Calculated properties

With DFT (r2SCAN), we obtain for SnPtZr6 in Pm-3 a reflectance (λ = 450 nm) of 58 %, a reflectance (λ = 550 nm) of 69 %, a reflectance (λ = 633 nm) of 74 % and a reflectance (λ = 650 nm) of 74 %.

With DFT (r2SCAN), we obtain for Ta6Nb5Rh in Immm a reflectance (λ = 450 nm) of 53 %, a reflectance (λ = 550 nm) of 57 %, a reflectance (λ = 633 nm) of 62 % and a reflectance (λ = 650 nm) of 63 %.

Calculations on RhHfY in Pnma with DFT (r2SCAN) yield a reflectance (λ = 450 nm) of 45 %, a reflectance (λ = 550 nm) of 44 %, a reflectance (λ = 633 nm) of 50 % and a reflectance (λ = 650 nm) of 50 %.

Calculations on PdIn3 in Pnma with DFT (r2SCAN) yield a reflectance (λ = 450 nm) of 74 %, a reflectance (λ = 550 nm) of 74 %, a reflectance (λ = 633 nm) of 74 % and a reflectance (λ = 650 nm) of 74 %.